Computed values

PbSnSSe(010) slab (Cm), t$_{film}$ = 6.3 Å by DFT-PBEsol → electron affinity 4.09 eV
CaCoF4 (I41/a), (101) surface, 9.4 Å film by PBEsol+U → electron affinity 2.03 eV
AgCd$_2$AlS$_4$(100) slab (I-42m), t$_{film}$ = 5.7 Å by DFT-HSE06 → electron affinity 4.33 eV
ZnGeO3 (Pnma), (100) surface, 5.1 Å film by MS-B86bl → electron affinity 4.41 eV